First-principles data

1. TiPtSe$_2$Te$_2$ [Pm, #6]: PBE+D3(BJ) lattice parameter a 5.946 Å, b 3.733 Å, lattice parameter c 6.146 Å, theoretical density 7.986 g/cm3, average nearest-neighbor distance 2.579 Å, conventional-cell β 90.63 degrees
2. hexagonal diamond Si [P63/mmc], +0.8% uniaxial strain along [0001]: PET-OMAD-S (machine-learned potential) lowest zone-center optical phonon frequency (negative if imaginary) 89.77 cm^-1
3. TaVMoO8 [Cm], -4.5% biaxial strain in the (100) plane, other dimensions held: r2SCAN meta-GGA average nearest-neighbor distance 1.769 Å, min. Mo–1NN distance 1.705 Å, longest Mo bond length in the first coordination shell 2.063 Å
4. Hf$_2$ZrSnS$_8$ [P2/m, #10]: MACE-MPA-0+D3(BJ) (machine-learned potential) (remark: without LO-TO splitting) maximum zone-center phonon frequency (no LO-TO splitting) 331 cm^-1